tBuCOOH adsorbed on Ru(0001), with a quarter layer of O in hcp hollows (2×2), 0.99 intact molecules per nm² by r²SCAN+rVV10 => substrate deformation energy E<sub>def</sub>,sub 0.05 eV, adsorbate distortion energy 0.17 eV, adsorbate-slab interaction energy, excluding deformation energies -1.80 eV, nonlocal dispersion contribution to the adsorption energy -0.47 eV